First-principles data

Crystal & Space group & Theory & Result \\
\hline
barium tetraborate & No. 31 & DFT (r2SCAN) & rms displacement of O along the a axis at 298 K 0.062 Å; square root of the b-axis mean-square displacement of O at 298 K 0.064 Å; rms displacement of O along c at 298 K 0.062 Å \\
bridgmanite (magnesium metasilicate) & - & DFT (r2SCAN) & rms displacement of Mg along the a axis at 298 K 0.065 Å; square root of the b-axis mean-square displacement of Mg at 298 K 0.078 Å; rms displacement of Mg along c at 298 K 0.066 Å; rms displacement of Si along the a axis at 298 K 0.049 Å; square root of the b-axis mean-square displacement of Si at 298 K 0.049 Å; rms displacement of Si along c at 298 K 0.050 Å \\
gamma-trizinc bis(orthophosphate) & - & DFT (r2SCAN) & rms displacement of Zn along the a axis at 298 K 0.094 Å; square root of the b-axis mean-square displacement of Zn at 298 K 0.090 Å; rms displacement of Zn along c at 298 K 0.101 Å; rms displacement of P along the a axis at 298 K 0.073 Å; square root of the b-axis mean-square displacement of P at 298 K 0.081 Å; rms displacement of P along c at 298 K 0.085 Å \\
Y2BeO4 & Pnma & DFT (r2SCAN) & rms displacement of O along the a axis at 298 K 0.075 Å; square root of the b-axis mean-square displacement of O at 298 K 0.081 Å; rms displacement of O along c at 298 K 0.095 Å \\
cesium barium thorium sulfide Cs$_2$BaThS$_4$ & No. 10 & r2SCAN+rVV10 & rms displacement of Cs along the a axis at 298 K 0.169 Å; square root of the b-axis mean-square displacement of Cs at 298 K 0.151 Å; rms displacement of Cs along c at 298 K 0.141 Å; rms displacement of Ba along the a axis at 298 K 0.092 Å; square root of the b-axis mean-square displacement of Ba at 298 K 0.095 Å; rms displacement of Ba along c at 298 K 0.122 Å \\
La$_4$N$_2$Se$_2$S & No. 12 & DFT (r2SCAN) & rms displacement of Se along the a axis at 298 K 0.109 Å; square root of the b-axis mean-square displacement of Se at 298 K 0.106 Å; rms displacement of Se along c at 298 K 0.106 Å; rms displacement of S along the a axis at 298 K 0.094 Å; square root of the b-axis mean-square displacement of S at 298 K 0.091 Å; rms displacement of S along c at 298 K 0.096 Å \\
6R-tantalum diselenide & - & r2SCAN+rVV10 & rms displacement of Ta along c at 298 K 0.089 Å; rms displacement of Ta perpendicular to c at 298 K 0.076 Å; rms displacement of Se along c at 298 K 0.085 Å; rms displacement of Se perpendicular to c at 298 K 0.079 Å \\
manganese indium chloride Mn$_3$In$_2$Cl$_8$ & No. 12 & r2SCAN+U+rVV10 & rms displacement of Cl along the a axis at 298 K 0.185 Å; square root of the b-axis mean-square displacement of Cl at 298 K 0.156 Å; rms displacement of Cl along c at 298 K 0.157 Å \\
Ba$_2$OBr$_2$ & No. 72 & r2SCAN+rVV10 & rms displacement of Br along the a axis at 298 K 0.163 Å; square root of the b-axis mean-square displacement of Br at 298 K 0.148 Å; rms displacement of Br along c at 298 K 0.146 Å \\
barium hafnium titanium nitride Ba$_2$HfTiN$_4$ & No. 99 & DFT (r2SCAN) & rms displacement of Ba along c at 298 K 0.092 Å; rms displacement of Ba perpendicular to c at 298 K 0.089 Å; rms displacement of Hf along c at 298 K 0.062 Å; rms displacement of Hf perpendicular to c at 298 K 0.059 Å; rms displacement of Ti along c at 298 K 0.066 Å; rms displacement of Ti perpendicular to c at 298 K 0.064 Å \\
barium chromium tungsten oxide Ba$_2$CrWO$_6$ & No. 139 & r2SCAN+U & rms displacement of Ba along c at 298 K 0.090 Å; rms displacement of Ba perpendicular to c at 298 K 0.078 Å; rms displacement of Cr along c at 298 K 0.093 Å; rms displacement of Cr perpendicular to c at 298 K 0.059 Å; rms displacement of W along c at 298 K 0.062 Å; rms displacement of W perpendicular to c at 298 K 0.055 Å \\
Cu2CdSnTe3Se & Cm & r2SCAN+rVV10 & rms displacement of Sn along the a axis at 298 K 0.116 Å; square root of the b-axis mean-square displacement of Sn at 298 K 0.112 Å; rms displacement of Sn along c at 298 K 0.114 Å; rms displacement of Te along the a axis at 298 K 0.120 Å; square root of the b-axis mean-square displacement of Te at 298 K 0.113 Å; rms displacement of Te along c at 298 K 0.121 Å \\
Gd$_2$CBr & No. 194 & DFT (r2SCAN) & rms displacement of Gd along c at 298 K 0.072 Å; rms displacement of Gd perpendicular to c at 298 K 0.076 Å; rms displacement of C along c at 298 K 0.095 Å; rms displacement of C perpendicular to c at 298 K 0.085 Å; rms displacement of Br along c at 298 K 0.093 Å; rms displacement of Br perpendicular to c at 298 K 0.096 Å \\
K$_4$UO$_2$(PO$_4$)$_2$ & No. 137 & DFT (r2SCAN) & rms displacement of K along c at 298 K 0.131 Å; rms displacement of K perpendicular to c at 298 K 0.151 Å; rms displacement of U along c at 298 K 0.078 Å; rms displacement of U perpendicular to c at 298 K 0.070 Å; rms displacement of P along c at 298 K 0.097 Å; rms displacement of P perpendicular to c at 298 K 0.094 Å \\
YbCuBi intermetallic & No. 186 & DFT (r2SCAN) & rms displacement of Yb along c at 298 K 0.098 Å; rms displacement of Yb perpendicular to c at 298 K 0.107 Å; rms displacement of Cu along c at 298 K 0.188 Å; rms displacement of Cu perpendicular to c at 298 K 0.107 Å; rms displacement of Bi along c at 298 K 0.098 Å; rms displacement of Bi perpendicular to c at 298 K 0.087 Å \\
M-LiTa$_3$O$_8$ & - & DFT (r2SCAN) & rms displacement of O along the a axis at 298 K 0.081 Å; square root of the b-axis mean-square displacement of O at 298 K 0.080 Å; rms displacement of O along c at 298 K 0.079 Å \\